* extra Ir atom in ordinary-density amorphous SiO2 built by bond switching, for q = 0, averaged over cells with only the lowest-energy site of each counted: DFT-r2SCAN (remark: this method missed its lab check; the glass is a bond-switching model) d_min(Ir–X), X = any neighbouring atom 1.90 Å
* extra iridium atom in amorphous SiOₓ where x = 1.5, for q = -1, averaged over cells with only the lowest-energy site of each counted: DFT-r2SCAN (remark: this method missed its lab check; the glass is a bond-switching model) d_min(Ir–X), X = any neighbouring atom 2.23 Å
* extra Ir atom in OSG (SiCOH) with a CH3:Si ratio of 1:3, for q = +2, averaged over cells with only the lowest-energy site of each counted: DFT-r2SCAN (remark: this method missed its lab check; the glass is a bond-switching model) d_min(Ir–X), X = any neighbouring atom 1.91 Å
* Zr in P63/mmc, Ir on Zr's site at the prismatic ⟨a⟩ edge dislocation, Burgers vector 1/3⟨11-20⟩, line along [0001], glide plane (1-100), one defect per 10.2 Å of line: DFT-PBEsol Ir nearest-neighbour distance at the dislocation core 2.62 Å, Loewdin partial charge of the iridium atom at the dislocation core 0.17 e, core-centre distance of the minimum-energy site 1.6 Å, excess Voronoi cell volume at its preferred segregation site in the solute-free core -4.2 %